First-principles data

Formula & Symmetry & System & Theory & Remark & Result \\
\hline
Sc2S3 & C2/c & (010) surface, 10.8 Å film & GGA-PBEsol & - & γ$_{surf}$ 0.53 J m⁻² \\
hexagonal SnHf$_{4}$C$_{2}$As & P-6m2, #187 & neutral As vacancy defect, 32-atom supercell, elemental reference states & SevenNet-0 (machine-learned potential) & - & E$_{f}$ 1.80 eV \\
orthorhombic Rh$_{2}$RuTa & Cmcm, #63 & - & SOGGA & - & electronic density of states near the Fermi level (within about 0.4 eV) 0.836 states/eV per atom; mixing enthalpy with respect to P63/mmc TaRh$_{3}$ and P63/mmc TaRu$_{3}$ -3.877 meV/atom \\
cubic Rh$_{6}$Hf$_{2}$C & Fm-3m, #225 & neutral C vacancy defect, 36-atom host supercell & mBEEF & - & electronic density of states near the Fermi level (within about 0.4 eV) 0.569 states/eV per atom \\
triclinic PtTeSe$_{4}$ & P-1, #2 & 2D form, 1L & optB88-vdW & - & electron affinity χ 4.71 eV \\
rhombohedral Cs$_{3}$SbTe$_{3}$ & R3m, #160 & Ge incorporated on the Sb sublattice, substituted fraction x = 1/4 & HSE & - & calculated widest band gap in the vicinity of the Fermi level 1.098 eV; calculated E$_{LUMO}$ − E$_{HOMO}$ 1.098 eV; M$_{tot}$ per cell 1 Bohr magnetons; largest atomic spin magnetic moment 0.191 Bohr magnetons \\
MoVS3Se & Cm & - & SevenNet-l3i5 (machine-learned potential) & doubtful: it includes the strain energy of another functional's geometry & heat of formation -0.82 eV/atom \\
YPd2Si & P63/mmc & neutral Si vacancy, 32-atom cell, from the pure elements & DFT-LDA & doubtful: it includes the strain energy of another functional's geometry & E$_{f}$ 2.81 eV \\